Simulation summary

crystal  space group  case  functional  result
Ru11Rh3  P3m1  Ag substituting for Ru (site 11 of 11), 3.03% Ag  TASK  density of states N(E) averaged over approximately EF ± 0.4 eV 0.871 states/eV per atom
ordered SnS0.2Se0.8  I4/mmm  (100) surface, 6.3 Å film  PBEsol  mean nearest-neighbour (NN) spacing 2.757 Å; vertical distance between the film's topmost and bottommost nuclei 4.039 Å; min. internuclear distance 2.640 Å
strontium gold arsenide Sr8AuAs5  I-4  neutral C at an interstitial site, 28-atom cell, from the pure elements  MACE-MPA-0 (machine-learned potential)  E_f 3.04 eV
ordered K0.75Rb0.25LiTe  I4mm  -  r2SCAN  GH 12.15 GPa; E_VRH 30.44 GPa; mixing energy relative to RbLiTe and KLiTe in the P4/nmm structure 2.534 meV per atom; Hill-averaged Poisson ratio 0.252; polycrystalline longitudinal elastic wave velocity vl 3.317 km/s; polycrystalline transverse sound velocity 1.909 km/s